According to r2SCAN, SrIr₂Al₅ (Immm) has a mean formation energy of a set of vacancies of 1.97 eV.

According to r2SCAN, Fe₅Co₄Ge (C2/m) has a mean formation energy of a set of vacancies of 1.18 eV.

At the r2SCAN level, Y2Cu2Sn (P4/mbm) shows a mean formation energy of a set of vacancies of 1.38 eV.

According to r2SCAN, Ta₂Au (P4₂/mnm) has a mean formation energy of a set of vacancies of 2.11 eV.

According to r2SCAN, HoNiSb₂ (P4/nmm) has a mean formation energy of a set of vacancies of 0.47 eV.

At the r2SCAN level, Nd2Nb3Si4 (Pnma) shows a mean formation energy of a set of vacancies of 2.62 eV.

At the r2SCAN level, Fe3Ni (P4/mmm) shows a mean formation energy of a set of vacancies of 1.58 eV.

According to LDA, Ta₂CoSi₂ (C2/m) has a mean formation energy of a set of vacancies of 1.54 eV.

According to r2SCAN, Y₂InGaGe (Pmc2₁) has a mean formation energy of a set of vacancies of 1.54 eV.

According to r2SCAN, Ni₄Ir (I4/m) has a mean formation energy of a set of vacancies of 1.61 eV.

At the r2SCAN level, YMgIn (P-62m) shows a mean formation energy of a set of vacancies of 1.77 eV.

At the r2SCAN level, Mn₃Pd₇ (C2/m) shows a mean formation energy of a set of vacancies of 1.39 eV.

According to r2SCAN, Rh₅Ga₆ (Immm) has a mean formation energy of a set of vacancies of 0.70 eV.

At the r2SCAN level, Y₄Ni₃Ge (Pmm2) shows a mean formation energy of a set of vacancies of 1.62 eV.

According to r2SCAN, Zr₅Ge₃ (P6₃/mcm) has a mean formation energy of a set of vacancies of 2.27 eV.

At the r2SCAN level, Tc₂Fe₇ (P3̄m1) shows a mean formation energy of a set of vacancies of 1.78 eV.

At the r2SCAN level, HfCoSi (Pnma) shows a mean formation energy of a set of vacancies of 2.60 eV.

According to r2SCAN, LaMg₄Al₂ (Cmmm) has a mean formation energy of a set of vacancies of 1.23 eV.

At the r2SCAN level, Mn₂Co₃Ga (Cmmm) shows a mean formation energy of a set of vacancies of 1.11 eV.

According to r2SCAN, MnSn (P6/mmm) has a mean formation energy of a set of vacancies of 1.29 eV.

At the r2SCAN level, Fe₅Ni₂ (I4/mmm) shows a mean formation energy of a set of vacancies of 1.53 eV.

According to r2SCAN, ErPtCu₄ (R3m) has a mean formation energy of a set of vacancies of 1.25 eV.

According to r2SCAN, Fe₅Co₄ (I4/mmm) has a mean formation energy of a set of vacancies of 2.05 eV.

At the r2SCAN level, Ti₅TaCo₄ (P4/mmm) shows a mean formation energy of a set of vacancies of 2.05 eV.

According to r2SCAN, Ni6GaSi (P4/mmm) has a mean formation energy of a set of vacancies of 1.58 eV.

At the r2SCAN level, Ti₃V₂Si₃ (P6₃/mcm) shows a mean formation energy of a set of vacancies of 2.83 eV.

According to r2SCAN, Co₃NiSi₈ (Pm3̄m) has a mean formation energy of a set of vacancies of 1.98 eV.

According to r2SCAN, MnAl₃ (I4/mmm) has a mean formation energy of a set of vacancies of 0.31 eV.

According to r2SCAN, LaFeAl₄ (Pmma) has a mean formation energy of a set of vacancies of 1.55 eV.

According to r2SCAN, V4Pd5 (I4/mmm) has a mean formation energy of a set of vacancies of 1.70 eV.

According to r2SCAN, Y₂MgNi₂ (Cmmm) has a mean formation energy of a set of vacancies of 1.66 eV.

At the r2SCAN level, Ni₂GaGe₃ (C222₁) shows a mean formation energy of a set of vacancies of 0.98 eV.